Simulation summary

According to r²SCAN, Pd3Si2Sr2 (C2/m) has a real permittivity ε′ at 633 nm of -1.5 and an Im(ε) at 633 nm of 10.
According to r²SCAN+rVV10, AsSb4Y5 (I4/mmm) has an unscreened plasma frequency of 1.87 eV, an rms band velocity at the Fermi level of 5.97 ×10⁵ m/s, a ρ_0 × λ of 87.4 ×10⁻¹⁶ Ω m², a smallest intraband plasma frequency of 1.84 eV, a largest principal plasma frequency of 1.92 eV and a resistivity × MFP along the best axis of 83.2 ×10⁻¹⁶ Ω m².
According to r²SCAN+rVV10, AlBr3·6H2O (R-3c) has an O NQCC (absolute value) of 9.25 MHz, a highest zero-field quadrupole resonance frequency of the O nuclei of 2.65 MHz, a V_zz at the Br nucleus of -9.73 ×10²¹ V/m², a η_Q(Br) of 0.50, a Br NQCC (absolute value) of 72.6 MHz and a highest zero-field quadrupole resonance frequency of the Br nuclei of 37.8 MHz.
According to r²SCAN, Ni2Zr3 (P4/mbm) has an atomic volume of 17.8 A^3/atom.